First-principles data

1. polar orthorhombic (Pca21) ZrO2 with Zn on 6.25% of the cation sites and compensating vacancies on 3.12% of the O sites, stress-free, one quasi-random Zr30Zn2O62 cell: r2SCAN+rVV10 effective coordination number around Zn 5.0, mean bond length at Zn sites 2.078 Å, effective coordination number around Zr 6.6, mean bond length at Zr sites 2.138 Å, effective coordination number around O 3.4, mean bond length at O sites 2.135 Å
2. layered hexagonal (held flat) ZnO with Be on 33.3% of the cation sites, stress-free, one quasi-random Zn32Be16O48 cell: r2SCAN+rVV10 effective coordination number around Zn 3.8, mean bond length at Zn sites 1.964 Å, effective coordination number around Be 3.0, mean bond length at Be sites 1.614 Å, effective coordination number around O 2.7, mean bond length at O sites 1.756 Å
3. zinc-doped tetragonal Hf0.5Zr0.5O2 (space group P42/nmc) with Zn on 6.25% of its cation sites and compensating vacancies on 3.12% of its O sites, zero external stress, random alloy modelled by one Hf15Zr15Zn2O62 SQS: r2SCAN+rVV10 effective coordination number around Zn 4.3, mean bond length at Zn sites 2.025 Å, effective coordination number around Hf 6.5, mean bond length at Hf sites 2.128 Å, effective coordination number around Zr 6.8, mean bond length at Zr sites 2.155 Å
4. ZrO2:Zn (Pca2₁, 3.12% cation-site substitution, 1.56% of O sites vacant for charge balance), (001) film, -2% biaxial strain, one Zr31ZnO63 SQS: r2SCAN+rVV10 effective coordination number around Zn 5.1, mean bond length at Zn sites 2.087 Å, effective coordination number around Zr 6.7, mean bond length at Zr sites 2.128 Å, effective coordination number around O 3.4, mean bond length at O sites 2.125 Å
5. defective WZ Zn0.67Mg0.33O with an uncompensated vacancy fraction of 4.17% on the O sublattice, zero external stress, random alloy modelled by one Zn32Mg16O46 SQS: r2SCAN+rVV10 effective coordination number around Zn 3.7, mean bond length at Zn sites 1.974 Å, effective coordination number around Mg 4.0, mean bond length at Mg sites 1.958 Å, effective coordination number around O 4.0, mean bond length at O sites 1.968 Å
6. wurtzite ZnO, (0001) film at -3% biaxial strain: r2SCAN+rVV10 effective coordination number around Zn 4.0, mean bond length at Zn sites 1.948 Å, effective coordination number around O 4.0, mean bond length at O sites 1.948 Å
7. zinc-doped tetragonal Hf0.5Zr0.5O2 (space group P42/nmc) with Zn on 3.12% of its cation sites and compensating vacancies on 1.56% of its O sites, 0% biaxial strain relative to the polar phase's (001) plane, lowest-energy orientation for this phase, one Zr16Hf15ZnO63 SQS cell: r2SCAN+rVV10 effective coordination number around Zn 3.6, mean bond length at Zn sites 1.963 Å, effective coordination number around Hf 6.3, mean bond length at Hf sites 2.124 Å, effective coordination number around Zr 6.5, mean bond length at Zr sites 2.146 Å
8. wurtzite Zn0.67Mg0.33O with Zr on 4.17% of the cation sites and compensating vacancies on 4.17% of the cation sites, stress-free, one quasi-random Zn28Mg16Zr2O48 cell: r2SCAN+rVV10 effective coordination number around Zn 4.0, mean bond length at Zn sites 1.970 Å, effective coordination number around Mg 4.0, mean bond length at Mg sites 1.972 Å, effective coordination number around Zr 4.6, mean bond length at Zr sites 2.037 Å
9. Se-doped wurtzite Zn0.67Mg0.33O (2.08% anion substitution), zero external stress, random alloy modelled by one Zn32Mg16O47Se SQS: r2SCAN+rVV10 effective coordination number around Zn 3.9, mean bond length at Zn sites 1.976 Å, effective coordination number around Mg 4.0, mean bond length at Mg sites 1.966 Å, effective coordination number around O 4.0, mean bond length at O sites 1.971 Å
10. rock salt ZnO with Sr on 25% of the cation sites, stress-free, one quasi-random Zn36Sr12O48 cell: r2SCAN+rVV10 effective coordination number around Zn 4.8, mean bond length at Zn sites 2.092 Å, effective coordination number around Sr 5.7, mean bond length at Sr sites 2.449 Å, effective coordination number around O 4.3, mean bond length at O sites 2.126 Å
11. Se-doped wurtzite ZnO (2.08% anion substitution), supercell of Zn48O47Se, σ_ij = 0 for all components: r2SCAN+rVV10 effective coordination number around Zn 3.9, mean bond length at Zn sites 1.971 Å, effective coordination number around O 4.0, mean bond length at O sites 1.970 Å, effective coordination number around Se 4.0, mean bond length at Se sites 2.336 Å
12. polar orthorhombic (Pca21) ZrO2 with Zn on 9.38% of the cation sites and compensating vacancies on 4.69% of the O sites, stress-free, one quasi-random Zr29Zn3O61 cell: r2SCAN+rVV10 effective coordination number around Zn 4.9, mean bond length at Zn sites 2.064 Å, effective coordination number around Zr 6.4, mean bond length at Zr sites 2.133 Å, effective coordination number around O 3.4, mean bond length at O sites 2.130 Å
13. w-ZnO:Be with Be at 25% of cation sites, (0001) film, 0% biaxial strain, one Zn36Be12O48 SQS: r2SCAN+rVV10 effective coordination number around Zn 4.0, mean bond length at Zn sites 1.958 Å, effective coordination number around Be 3.9, mean bond length at Be sites 1.686 Å, effective coordination number around O 3.4, mean bond length at O sites 1.843 Å
14. anatase cell of 8 TiO2 units with 1 Zn and 1 W occupying Ti positions, lowest-energy configuration found, relaxed to zero stress, space group P-42m: r2SCAN+rVV10 (remark: not checked against measurements) effective number of nearest neighbors around Zn 5.9, maximum displacement of zinc atoms from their ideal sites 0.00 Å, average distance from W to its bonded neighbors 1.906 Å, d_min of W bonds 1.875 Å, effective number of nearest neighbors around W 5.8, maximum displacement of tungsten atoms from their ideal sites 0.00 Å
15. rs-Zn0.67Mg0.33O with 2.08% Sn and 2.08% charge-compensating vacancies on the cation sites, zero external stress, random alloy modelled by one Zn30Mg16SnO48 SQS: r2SCAN+rVV10 effective coordination number around Zn 5.9, mean bond length at Zn sites 2.125 Å, effective coordination number around Mg 5.9, mean bond length at Mg sites 2.101 Å, effective coordination number around Sn 5.9, mean bond length at Sn sites 2.058 Å
16. centrosymmetric orthorhombic (Pbcn) Hf0.5Zr0.5O2 with Zn dopants on 3.12% of the metal sites and dopant-compensating vacancies on 1.56% of the O sites, zero external stress, random alloy modelled by one Zr16Hf15ZnO63 SQS: r2SCAN+rVV10 effective coordination number around Zn 4.9, mean bond length at Zn sites 2.048 Å, effective coordination number around Hf 5.7, mean bond length at Hf sites 2.078 Å, effective coordination number around Zr 5.7, mean bond length at Zr sites 2.092 Å